La-doped wurtzite AlN with La on 33.3% of cation sites, (0001) film at -3% biaxial strain, one quasi-random Al32La16N48 cell; r²SCAN+rVV10 (remark: not checked against measurements); √(C<sub>33</sub>^D/ρ): 6.70 km s⁻¹
Yb-doped wurtzite GaN with Yb on 4.17% of cation sites, stress-free, one quasi-random Ga46Yb2N48 cell; r2SCAN (remark: not checked against measurements); √(C<sub>33</sub>^D/ρ): 7.71 km s⁻¹
wurtzite-type GaN with lithium substituted on 12.5% and tantalum on 12.5% of the cation sites, stress-free, one quasi-random Ga36Li6Ta6N48 cell; LDA (remark: not checked against measurements; the gap is narrow, which makes responses unsure); √(C<sub>33</sub>^D/ρ): 5.92 km s⁻¹
B-doped wurtzite Ga<sub>0.75</sub>Sc<sub>0.25</sub>N with B on 2.08% of cation sites, stress-free, one quasi-random Ga35Sc12BN48 cell; LDA (remark: not checked against measurements); √(C<sub>33</sub>^D/ρ): 7.28 km s⁻¹
In-doped wurtzite AlN with In on 8.33% of cation sites, stress-free, one quasi-random Al44In4N48 cell; HSE06; √(C<sub>33</sub>^D/ρ): 10.29 km s⁻¹
wurtzite-phase Al<sub>0.83</sub>Sc<sub>0.17</sub>N in which 2.08% vacancies on the cation sublattice are compensated by 2.08% vacancies on the nitrogen sublattice, stress-free, one quasi-random Al39Sc8N47 cell; HSE06; √(C<sub>33</sub>^D/ρ): 9.42 km s⁻¹
Y-doped wurtzite AlN with Y on 33.3% of cation sites, (0001) film at +3% biaxial strain, one quasi-random Al32Y16N48 cell; r²SCAN+rVV10 (remark: not checked against measurements); √(C<sub>33</sub>^D/ρ): 7.87 km s⁻¹
wurtzite ZnO with Mg on 16.7% of the cation sites, (0001) film at +1% biaxial strain, one quasi-random Zn40Mg8O48 cell; r2SCAN (remark: not checked against measurements); √(C<sub>33</sub>^D/ρ): 6.43 km s⁻¹